DFT results

CsLi2Sb (R-3m) by r2SCAN+rVV10 -> formation energy per atom -0.62 eV per atom